Within r2SCAN meta-GGA, CdZnSSe in #156 (-2.4% uniaxial strain along [0001], other dimensions held) is found to have an E_strained − E_unstrained of 5.680 meV/atom and a σ_uniaxial (tensile > 0) of -3.004 GPa.
Within MACE-MPA-0 (machine-learned potential), titanium aluminide in #187 (-2% biaxial strain in the (0001) plane) is found to have an E_strained − E_unstrained of 8.634 meV/atom and a half-trace of the in-plane stress tensor (compression negative) of -4.428 GPa.
Within GFN1-xTB (tight binding), CuPt-ordered GaAlAs2 in #160 (-1.5% uniaxial strain along [0001]) is found to have an E_strained − E_unstrained of 1.509 meV/atom and a σ_uniaxial (tensile > 0) of -1.420 GPa.
C15b ZrNi5 (-2.4% biaxial strain in the (111) plane, other dimensions held) was studied in EAM (force field), where its E_strained − E_unstrained equals 16.64 meV/atom and its half-trace of the in-plane stress tensor (compression negative) equals -9.750 GPa.
iron antimonate in #22 (+0.8% biaxial strain in the (100) plane) was studied in CHGNet 0.3.0 (machine-learned potential), where its E_strained − E_unstrained equals 1.052 meV/atom and its half-trace of the in-plane stress tensor (compression negative) equals 1.554 GPa.
Li2SiO3 in Cmc21 (-3.6% biaxial strain in the (001) plane, other dimensions held) was studied in rigid-ion Morse (force field), where its E_strained − E_unstrained equals 20.33 meV/atom and its half-trace of the in-plane stress tensor (compression negative) equals -10.31 GPa.
HfAuGa in #187 (+3% biaxial strain in the (0001) plane) was studied in PET-OMat-S (machine-learned potential) (remark: doubtful), where its E_strained − E_unstrained equals 12.42 meV/atom and its half-trace of the in-plane stress tensor (compression negative) equals 4.157 GPa.
Within MACE-MPA-0 (machine-learned potential), ilmenite-type zinc metatitanate (+1.2% biaxial strain in the (11-20) plane) is found to have an E_strained − E_unstrained of 2.483 meV/atom and a half-trace of the in-plane stress tensor (compression negative) of 3.019 GPa.
ScAlNb2O8 in #21 (+2.4% biaxial strain in the (010) plane) was studied in PET-OMat-S (machine-learned potential), where its E_strained − E_unstrained equals 12.86 meV/atom and its half-trace of the in-plane stress tensor (compression negative) equals 6.560 GPa.
Within GGA-PBEsol, Cu6Al5 in C2/c (+3% biaxial strain in the (001) plane, other dimensions held) (remark: doubtful) is found to have an E_strained − E_unstrained of 18.01 meV/atom.
Within PET-OMat-S (machine-learned potential), CrFeNi2P2 in P-62m (+3% biaxial strain in the (0001) plane, other dimensions held) is found to have an E_strained − E_unstrained of 23.50 meV/atom and a half-trace of the in-plane stress tensor (compression negative) of 9.857 GPa.
PbSiC2 in #156 (-1.5% biaxial strain in the (10-10) plane, other dimensions held) was studied in PET-OMat-S (machine-learned potential), where its E_strained − E_unstrained equals 7.545 meV/atom and its half-trace of the in-plane stress tensor (compression negative) equals -5.786 GPa.
NaY2CuS4 in Cmcm (+0.75% uniaxial strain along [001]) was studied in GGA-PBEsol, where its E_strained − E_unstrained equals 0.310 meV/atom and its σ_uniaxial (tensile > 0) equals 0.634 GPa.
Cs4SeS4 in P-43m (+4.5% biaxial strain in the (111) plane, other dimensions held) was studied in PET-MAD-S 1.6 (machine-learned potential), where its E_strained − E_unstrained equals 13.61 meV/atom and its half-trace of the in-plane stress tensor (compression negative) equals 1.121 GPa.
WMoN2 in #25 (+0.75% uniaxial strain along [010]) was studied in SevenNet-l3i5 (machine-learned potential), where its E_strained − E_unstrained equals 0.741 meV/atom and its σ_uniaxial (tensile > 0) equals 3.034 GPa.
An isolated sheet of TiZrPTe2 (+1.2% uniaxial strain in its plane, at right angles to a shortest lattice vector) was studied in PET-OMat-S (machine-learned potential), where its E_strained − E_unstrained equals 1.000 meV/atom and its uniaxial stress (tension positive) equals 1.073 N/m.
MnCo in P-6m2 (+1.5% uniaxial strain along [0001]) was studied in PET-MAD-S 1.6 (machine-learned potential), where its E_strained − E_unstrained equals 2.896 meV/atom and its σ_uniaxial (tensile > 0) equals 6.164 GPa.
An isolated sheet of ZrSnS2Se2 (+3% biaxial strain in its plane) was studied in GGA-PBE, where its E_strained − E_unstrained equals 11.55 meV/atom and its average in-plane stress (tensile positive) equals 1.429 N/m.
Within GGA-PBE, Hg3Zn5Se8 in #6 (-1% biaxial strain in the (001) plane) is found to have an E_strained − E_unstrained of 1.647 meV/atom and a half-trace of the in-plane stress tensor (compression negative) of -0.943 GPa.
Ta3Mn3Sb2 in #25 (+1.2% biaxial strain in the (010) plane) was studied in PET-OMat-S (machine-learned potential), where its E_strained − E_unstrained equals 3.798 meV/atom and its half-trace of the in-plane stress tensor (compression negative) equals 3.058 GPa.
Within GGA-PBE, CdZnSe2 in #156 (+0.5% biaxial strain in the (0001) plane) is found to have an E_strained − E_unstrained of 0.296 meV/atom and a half-trace of the in-plane stress tensor (compression negative) of 0.445 GPa.
Within GFN1-xTB (tight binding), Ga7P6As in #44 (-1% uniaxial strain along [100]) is found to have an E_strained − E_unstrained of 0.721 meV/atom and a σ_uniaxial (tensile > 0) of -1.032 GPa.
Within PET-MAD-S 1.6+D3(BJ) (machine-learned potential), half-Heusler TiCoSb in F-43m (+2.4% uniaxial strain along [110], other dimensions held) is found to have an E_strained − E_unstrained of 7.150 meV/atom and a σ_uniaxial (tensile > 0) of 5.700 GPa.
Within rev-vdW-DF2, ZrWS2 in Pmm2 (-2% uniaxial strain along [010]) (remark: doubtful) is found to have an E_strained − E_unstrained of 5.019 meV/atom.
ice VIII (H2O) in I41/amd (+1% biaxial strain in the (001) plane) was studied in revPBE+D3, where its E_strained − E_unstrained equals 0.270 meV/atom and its half-trace of the in-plane stress tensor (compression negative) equals 0.742 GPa.
Within PET-MAD-S 1.6+D3(BJ) (machine-learned potential), 4H-silicon carbide (-1% uniaxial strain along [0001]) is found to have an E_strained − E_unstrained of 1.655 meV/atom and a σ_uniaxial (tensile > 0) of -5.143 GPa.
Within GGA-PBEsol, HfZrO4 in P-4m2 (+1% biaxial strain in the (001) plane) is found to have an E_strained − E_unstrained of 3.703 meV/atom and a half-trace of the in-plane stress tensor (compression negative) of 5.738 GPa.
BaAg2O2 in #141 (+1% biaxial strain in the (110) plane) was studied in GGA-PBEsol, where its E_strained − E_unstrained equals 1.182 meV/atom and its half-trace of the in-plane stress tensor (compression negative) equals 1.107 GPa.
Within PET-MAD-S 1.6 (machine-learned potential), MoB in I41/amd (+2% uniaxial strain along [110]) is found to have an E_strained − E_unstrained of 5.546 meV/atom and a σ_uniaxial (tensile > 0) of 8.505 GPa.
antiperovskite Ca3SnO in Pm-3m (+1.2% shear strain between [001] and [110]) was studied in WC, where its E_strained − E_unstrained equals 0.537 meV/atom and its shear stress equals 0.659 GPa.
wurtzite AlSb in P63mc (+1% biaxial strain in the (10-10) plane) was studied in PET-OMat-S (machine-learned potential), where its E_strained − E_unstrained equals 1.859 meV/atom and its half-trace of the in-plane stress tensor (compression negative) equals 0.950 GPa.
Within GGA-PBEsol, Cd3ZnS4 in #215 (-0.5% biaxial strain in the (001) plane) is found to have an E_strained − E_unstrained of 0.211 meV/atom and a half-trace of the in-plane stress tensor (compression negative) of -0.293 GPa.